Simulation summary

compound, space group, case, functional, remark, work function [eV]
monoclinic Fe₂Pt₂Pd₅ (1 0 0), C2/m, 8.2 Å film, DFT-PBEsol, -, 4.9
hexagonal NiSe (0001), P6₃/m, 7.5 Å film, DFT-r2SCAN, -, 4.9
VRu3, -, "(111) film, about 9 Å thick, with Ni for the outermost Ru", DFT-HSE06, -, 4.4
Ta₂Pt₄Ni₃, -, "(001)-oriented film, about 8 Å thick (on the ordered crystal's own axes), with Ru for the outermost Ni", DFT-r2SCAN, -, 4.4
hexagonal La₃Co₃Sb (0001), P6₃/m, 10.6 Å film, DFT-PBEsol, -, 3.0
orthorhombic Hf₄TiC₂N₃ (0 0 1), Immm, 7.9 Å film, TM, -, 3.6
tetragonal U₃Si (1 0 1), -, 9.7 Å film, DFT-PBEsol, -, 3.6
Hf2Ni2Zn3, C2/m, "(100) surface, 4.1 Å film", DFT-HSE06, -, 3.6
tetragonal MgTiIrPt (1 0 0), I-4m2, 10.3 Å film, DFT-HSE06, -, 4.5
Ti2NAs, R3m, "(11-20) surface, 7.8 Å film", DFT-HSE06, -, 4.3
SrCa2MgAu4, R-3m, "(10-10) surface, 7.2 Å film", rMS-RPBEl, -, 2.4
monoclinic Ti₂TaW₂Mo₄ (0 0 1), C2/m, 13.4 Å film, DFT-HSE06, -, 4.6
MgPd₃P, -, "(010)-oriented film, about 8 Å thick (on the ordered crystal's own axes)", DFT-PBEsol, -, 4.5
Hf2MoZn2, Cmmm, "(100) surface, 5.4 Å film", DFT-HSE06, -, 3.8
Au2Sn, I4/mmm, "(101) surface, 17.0 Å film", HSEsol, -, 4.3
cubic CaIrP (0 0 1), P2₁3, 12.3 Å film, DFT-HSE06, -, 3.9
hexagonal Fe₃As (10-10), P6₃/mmc, 13.0 Å film, PBEsol+SOC, -, 4.6
orthorhombic CsRbAu₂ (0 1 0), Amm2, 12.3 Å film, DFT-PBEsol, doubtful, 2.4
GaAlGe, F-43m, "(110) surface, 11.0 Å film", mBEEF, -, 4.6
rhombohedral RuRh₂Pd (11-20), R-3m, 8.0 Å film, optB86b-vdW, -, 4.8
TiBi2, Fddd, "(010) surface, 10.1 Å film", r²SCAN+D3(BJ)-ATM, -, 4.2
tetragonal VW₂ (0 0 1), I4/mmm, 18.5 Å film, vdW-DF-cx, -, 4.5
monoclinic Hf₂Nb₂CN₃ (1 1 0), P2/m, 10.7 Å film, DFT-HSE06, -, 3.7
monoclinic Ba₃Zn₄Ge₂ (0 1 0), C2/m, 8.8 Å film, SOGGA, -, 2.6